{"compound": "(010) Sr₂ZrSnO₆ surface", "space_group": "P2₁/c, no. 14", "system": "5.8-Å-thick slab", "method": "HISS", "ionization potential [eV]": 6.7}